According to r2SCAN, Ga replacing Al (GaAl) in AgAlSSe (space group I212121) (substituted fraction x = 1/8) has a substitution energy of 1.0 eV. According to PBEsol, a (110) surface slab of VWFe2 (~8 Å thick, outermost Fe replaced by Ru) has a work function of 4.9 eV. According to HSE06, Bi replacing Sb (BiSb) (site 2 of 3) in Al4B2As3Sb3 (space group Cm) (substituted fraction x = 1/9) (remark: doubtful: it includes the strain energy of another functional's geometry) has a substitution energy of 0.8 eV. At the HSE06 level, neutral antisite Se on the Ga sublattice (SeGa) (next to 1 Ga, 1 S and 2 Se) in a sheet of Ga2SeS (periodic cell with 32 atoms) (remark: doubtful) shows a computed widest gap near the Fermi level of 1.083 eV. According to TM, a MgAg2Cu(1 0 0) slab (space group I4/mmm) (film thickness 4.0 Å) (remark: doubtful: it includes the strain energy of another functional's geometry) has a surface energy of 1.3 J/m². According to BEEF-vdW, a CoNi2(0 0 1) slab (space group I41/amd) (film thickness 5.2 Å) has a net moment of 1.1 μB per atom. According to PBEsol, the (11-20) surface of Nb4SnC2S (space group P-6m2) (6.5 Å film) has a surface energy of 2.3 J/m². According to PBEsol, Zn replacing In (ZnIn) in Zr2PdCu3In2 (space group P-4m2) (substituted fraction x = 1/8) has a density of states within about 0.4 eV of the Fermi level of 0.309 states/eV per atom.